DFT results

TiNbIr<sub>2</sub> intermetallic in P4/mmm, No. 123, (102) facet; the study of adsorption in HSE06+D4 (starting from r2SCAN's structures); energy change on hydrogen adsorption using the HSE06 hybrid functional with Grimme's D4 dispersion -1.05 eV
Ag5Au4Zn2 in P2/m, (100) surface; the study of adsorption in HSE06+D4 (starting from r2SCAN's structures); energy change on hydrogen adsorption using the HSE06 hybrid functional with Grimme's D4 dispersion 0.16 eV; energy change on chlorine adsorption using the HSE06 hybrid functional with Grimme's D4 dispersion -1.33 eV; HSE06+D4 adsorption energy difference (H minus Cl) 1.50 eV
Ge1 S1 Sc2 in R-3m, No. 166, (10-14) facet; the study of adsorption in HSE06+D4 (starting from r2SCAN+rVV10's structures); energy change on hydrogen adsorption using the HSE06 hybrid functional with Grimme's D4 dispersion -0.13 eV
scandium indium selenide (ScInSe<sub>2</sub>) in R-3m, No. 166, (0001) facet; the study of adsorption in HSE06+D4 (starting from r2SCAN+rVV10's structures); energy change on hydrogen adsorption using the HSE06 hybrid functional with Grimme's D4 dispersion 1.24 eV
K4Au7Ge2 in R-3m, (0001) surface; the study of adsorption in HSE06+D4 (starting from r2SCAN's structures); energy change on hydrogen adsorption using the HSE06 hybrid functional with Grimme's D4 dispersion -0.26 eV
Na2O2 in Immm, (011) surface; the study of adsorption in HSE06+D4 (starting from r2SCAN's structures); energy change on hydrogen adsorption using the HSE06 hybrid functional with Grimme's D4 dispersion -1.03 eV
ZrCu6Si2 in P4/mmm, (112) surface; the study of adsorption in HSE06+D4 (starting from r2SCAN's structures); energy change on hydrogen adsorption using the HSE06 hybrid functional with Grimme's D4 dispersion -0.44 eV
YNb<sub>2</sub>Ga<sub>4</sub> intermetallic in I4/mmm, No. 139, (101) facet; the study of adsorption in HSE06+D4 (starting from r2SCAN's structures); energy change on hydrogen adsorption using the HSE06 hybrid functional with Grimme's D4 dispersion -0.71 eV; energy change on nitrogen adsorption using the HSE06 hybrid functional with Grimme's D4 dispersion -1.07 eV; HSE06+D4 adsorption energy difference (H minus N) 0.36 eV
titanium copper nitride (Ti<sub>4</sub>CuN<sub>2</sub>) in Cmcm, No. 63, (130) facet; the study of adsorption in HSE06+D4 (starting from r2SCAN+rVV10's structures); energy change on hydrogen adsorption using the HSE06 hybrid functional with Grimme's D4 dispersion -1.42 eV
AgPbCuTe3 in P21/m, (001) surface; the study of adsorption in HSE06+D4 (starting from r2SCAN+rVV10's structures) (remark: at this coverage); energy change on hydrogen adsorption using the HSE06 hybrid functional with Grimme's D4 dispersion 0.42 eV; HSE06+D4 adsorption energy difference ΔE_H* − ΔE_CO* 0.63 eV
LiAlSi in F-43m, (110) surface; the study of adsorption in HSE06+D4 (starting from r2SCAN's structures) (remark: at this coverage); energy change on hydrogen adsorption using the HSE06 hybrid functional with Grimme's D4 dispersion -0.14 eV
scandium zirconium nitride (ScZr<sub>2</sub>N<sub>3</sub>) in P-3m1, No. 164, (01-12) facet; the study of adsorption in HSE06+D4 (starting from r2SCAN's structures); energy change on hydrogen adsorption using the HSE06 hybrid functional with Grimme's D4 dispersion -0.25 eV; energy change on chlorine adsorption using the HSE06 hybrid functional with Grimme's D4 dispersion -2.48 eV; HSE06+D4 adsorption energy difference (H minus Cl) 2.24 eV
CaIr2B2 in Fddd, (111) surface; the study of adsorption in HSE06+D4 (starting from r2SCAN's structures); energy change on hydrogen adsorption using the HSE06 hybrid functional with Grimme's D4 dispersion -1.29 eV; energy change on sulfur adsorption using the HSE06 hybrid functional with Grimme's D4 dispersion -2.52 eV; HSE06+D4 adsorption energy difference (H minus S) 1.23 eV
CsCl-type RuAl, (110) facet; the study of adsorption in HSE06+D4 (starting from r2SCAN's structures); energy change on hydrogen adsorption using the HSE06 hybrid functional with Grimme's D4 dispersion -1.05 eV; E<sub>ads</sub> of CO (HSE06+D4) -2.58 eV; HSE06+D4 adsorption energy difference ΔE_H* − ΔE_CO* 1.53 eV
yttrium hafnium boride (YHf<sub>2</sub>B<sub>6</sub>) in P6/mmm, No. 191, (0001) facet; the study of adsorption in HSE06+D4 (starting from r2SCAN's structures); energy change on hydrogen adsorption using the HSE06 hybrid functional with Grimme's D4 dispersion -1.29 eV
Cs2 Se4 Si1 in C2/m, No. 12, (11-1) facet; the study of adsorption in HSE06+D4 (starting from r2SCAN's structures); energy change on hydrogen adsorption using the HSE06 hybrid functional with Grimme's D4 dispersion 0.80 eV
Rb2MoSe4 in Pnma, (001) surface; the study of adsorption in HSE06+D4 (starting from r2SCAN+rVV10's structures); energy change on hydrogen adsorption using the HSE06 hybrid functional with Grimme's D4 dispersion 0.50 eV
famatinite-type In<sub>3</sub>GaAs<sub>4</sub>, (102) facet; the study of adsorption in HSE06+D4 (starting from r2SCAN+rVV10's structures); energy change on hydrogen adsorption using the HSE06 hybrid functional with Grimme's D4 dispersion 0.59 eV
indium hafnium nitride (InHf<sub>3</sub>N<sub>2</sub>) in P6<sub>3</sub>/mmc, No. 194, (0001) facet; the study of adsorption in HSE06+D4 (starting from r2SCAN's structures); energy change on hydrogen adsorption using the HSE06 hybrid functional with Grimme's D4 dispersion -1.585 eV
Au1 Sb1 Te1 in C2/m, No. 12, (100) facet; the study of adsorption in HSE06+D4 (starting from r2SCAN+rVV10's structures); energy change on hydrogen adsorption using the HSE06 hybrid functional with Grimme's D4 dispersion 0.33 eV
HfTi3N4 in Cmmm, (201) surface; the study of adsorption in HSE06+D4 (starting from r2SCAN's structures); energy change on hydrogen adsorption using the HSE06 hybrid functional with Grimme's D4 dispersion -0.41 eV; E<sub>ads</sub> of OH (HSE06+D4) -1.862 eV; HSE06+D4 adsorption energy difference ΔE_H* − ΔE_OH* 1.45 eV
barium cadmium oxide (BaCdO<sub>2</sub>) in Pnma, No. 62, (011) facet; the study of adsorption in HSE06+D4 (starting from r2SCAN's structures); energy change on hydrogen adsorption using the HSE06 hybrid functional with Grimme's D4 dispersion -0.476 eV
Hf<sub>2</sub>MoIr intermetallic in Fm-3m, No. 225, (311) facet; the study of adsorption in HSE06+D4 (starting from r2SCAN's structures); energy change on hydrogen adsorption using the HSE06 hybrid functional with Grimme's D4 dispersion -1.20 eV
Mo2 Se1 Te3 in P3m1, No. 156, (11-20) facet; the study of adsorption in HSE06+D4 (starting from r2SCAN+rVV10's structures); energy change on hydrogen adsorption using the HSE06 hybrid functional with Grimme's D4 dispersion -0.43 eV